DFT results

According to DFT-HSE06, TlHoTe$_{4}$ (space group P4/nbm) (remark: 4f levels left out) has a calculated lowest direct bandgap of 1.59 eV.

According to r2SCANh, Pb2Ti3O8 (space group C2/m) has a calculated lowest direct bandgap of 2.99 eV, a bandgap calculated with spin–orbit coupling (SOC) of 2.75 eV, a calculated density of 6.30 g cm⁻³ and a ΔE vs. competing phases of 24 meV per atom.